1. perovskite SrTiO3 with 1 Zr for Ti in 4 formula units, stress-free, space group P1, pseudocubic axes a ≤ b ≤ c, single domain at 0 K and fixed strain: r²SCAN+rVV10 with PBEsol's Born charges and ε∞ (remark: this method missed its lab check; the cell is polar, so this may be a frozen ferroelectric's response; its symmetry isn't settled; omits the quantum motion that keeps real SrTiO3 non-polar) orientationally averaged static dielectric constant 139, static dielectric constant along a 192, static εr along b 179, static dielectric constant along c 47.2
2. tetragonal (P42/nmc) ZrO2 with Yb on 18.8% of the cation sites and compensating vacancies on 4.69% of the O sites, stress-free, one quasi-random Zr26Yb6O61 cell: r²SCAN (remark: the same calculation in r2SCAN+rVV10 missed its lab check; the tetragonal cell is distorted, and is tetragonal only on average; nearer to cubic than to tetragonal) tr(ε^S)/3 (static, relative) 30.4, ε_min^S (static, smallest principal value) 28.1, second-largest principal static permittivity at constant strain 30.0, ε_max^S (static, largest principal value) 33.1
3. perovskite LaScO3, (001) film at -1% biaxial strain, space group P21/m, pseudocubic axes a ≤ b, single domain at 0 K and fixed strain: PBEsol (remark: not checked against measurements) orientationally averaged static dielectric constant 30.4, out-of-plane static dielectric constant 32.5, static dielectric constant along a 28.3, static εr along b 30.5, static dielectric constant along c 32.5
4. polar orthorhombic (Pca21) ZrO2 with Se on 1.56% of the anion sites, stress-free, Zr32O63Se cell: r²SCAN+rVV10 tr(ε^S)/3 (static, relative) 25.8, εaa(0) at fixed strain, a being the long axis 22.3, low-frequency dielectric constant along [010], clamped cell 27.8, static k value along the polar c axis at fixed strain 27.5
5. polar Pca2₁ ZrO2 containing Ga on 6.25% of cation sites together with compensating O-site vacancies on 1.56% of O sites, (001) film at -3% biaxial strain, one quasi-random Zr30Ga2O63 cell: r²SCAN+rVV10 (remark: not checked against measurements) tr(ε^S)/3 (static, relative) 25.8, static relative permittivity εr along the film normal at constant strain 33.6, mean high-frequency relative permittivity 5.01, εaa(0) at fixed strain, a being the long axis 19.9, low-frequency dielectric constant along [010], clamped cell 23.9, static k value along the polar c axis at fixed strain 33.6
6. P21/c ZrO2 co-doped with 12.5% Sc on the cation sublattice and 6.25% F on the anion sublattice, stress-free, one quasi-random Zr28Sc4O60F4 cell: LDA tr(ε^S)/3 (static, relative) 18.3, ε_min^S (static, smallest principal value) 15.6, second-largest principal static permittivity at constant strain 19.3, ε_max^S (static, largest principal value) 20.1
7. rutile TiO2 with 2 Ta for Ti and 2 N for O in 8 formula units, lowest arrangement found, stress-free, space group P1, the ideal rutile cell's axes a ≤ b, single domain at 0 K and fixed strain: PBEsol (remark: the same calculation in r2SCAN+rVV10 missed its lab check; the cell is polar, so this may be a frozen ferroelectric's response; undoped rutile TiO2 comes out much too soft) orientationally averaged static dielectric constant 168, static dielectric constant along a 161, static εr along b 175, static dielectric constant along c 168
8. P21/c ZrO2 co-doped with 12.5% V on the cation sublattice and 6.25% N on the anion sublattice, stress-free, one quasi-random Zr28V4O60N4 cell: r²SCAN tr(ε^S)/3 (static, relative) 21.8, ε_min^S (static, smallest principal value) 17.7, second-largest principal static permittivity at constant strain 23.0, ε_max^S (static, largest principal value) 24.6